Calculated properties

Compound; Symmetry; Method; Average partial charge on strontium by Bader partitioning [e]; Average partial charge on bismuth by Bader partitioning [e]; Average partial charge on hafnium by Bader partitioning [e]; Average partial charge on oxygen by Bader partitioning [e]
SrBi2HfO6; R3; DFT (r2SCAN); 1.61; 1.89; 2.66; -1.34